1. InGaZnO4 (R3m) with B on 25% of the Zn sites (3.1×10²¹ cm⁻³), crystal with Ga and Zn in separate layers, periodic array of neutral dopants, at the undoped r2SCAN lattice, site symmetry m, no spin-orbit coupling: TASK on r2SCAN geometries (remark: not checked against measurements; the host is distorted throughout the cell; another form is close in energy, and other methods may prefer it) number of conduction-band electrons per donor 1
2. MgZnO2 (Pmc21) with Al on 12.5% of the Mg sites (2.6×10²¹ cm⁻³), ordered alloy, periodic array of neutral dopants, at the undoped r2SCAN lattice, no spin-orbit coupling: HSE06 on r2SCAN geometries (remark: not checked against measurements) number of conduction-band electrons per donor 1, computed host E_g without dopants 3.845 eV
3. α-Ga2O3 (R-3c) with Cl/(Cl+O) = 2.08% (1.3×10²¹ cm⁻³), periodically repeated neutral dopants, lattice constants fixed at the undoped r2SCAN values, no SOC: LAK on r2SCAN geometries (remark: not checked against measurements) number of conduction-band electrons per donor 1
4. cubic SrTiO3 (Pm-3m) doped with F on 2.08% of the O sites (1.0×10²¹ cm⁻³), periodically repeated neutral dopants, lattice constants fixed at the undoped r2SCAN values, no SOC: TASK on r2SCAN geometries (remark: not checked against measurements; forms that distort the whole host were lower) number of conduction-band electrons per donor 1
5. Te-substituted BP (F-43m, P-site dopant fraction 3.12%, dopant concentration 1.3×10²¹ cm⁻³), periodically repeated neutral dopants, lattice constants fixed at the undoped r2SCAN values, no SOC: TASK on r2SCAN geometries (remark: not checked against measurements) number of conduction-band electrons per donor 1
6. P63mc InN containing 2.0×10²¹ cm⁻³ of O_N substitutional defects (6.25% of N sites), periodically repeated neutral dopants, lattice constants fixed at the undoped r2SCAN values, no SOC: TASK on r2SCAN geometries (remark: not checked against measurements) number of conduction-band electrons per donor 1
7. MgZnO2 (Pmc2₁) containing 6.6×10²⁰ cm⁻³ Nb dopants on Mg sites (Nb occupancy of 3.12% of the Mg sites), ordered alloy supercell, periodic charge-neutral doping, pristine r2SCAN lattice constants, SOC not included: TASK on r2SCAN geometries (remark: not checked against measurements; one dopant per cell can't show mixed charge states) number of conduction-band electrons per donor 1
8. CdTe (F-43m) with I on 1.56% of the Te sites (2.3×10²⁰ cm⁻³), periodic array of neutral dopants, at the undoped r2SCAN+rVV10 lattice, no spin-orbit coupling: LAK on r2SCAN geometries (remark: not checked against measurements) number of conduction-band electrons per donor 1